Q: What does DD-PBE0 on HSE06 geometries give for a Fe–Ca defect pair (Fe(Ga)–Ca(Ga)) in wurtzite gallium mononitride (charge +1, spin 5/2, about Cs symmetry, nucleus: Ga with 4 N at 1.94 to 1.97 Å, 3.17 Å from the atom with the most spin, mean of 2 alike) (remark: the ground state is unsure; the isotropic part lacks core polarization)?
A: The A_iso(⁶⁹Ga) is 8.50 MHz and the dipolar hyperfine coupling T(⁶⁹Ga) (A∥ = A_iso + 2T) is 0.97 MHz.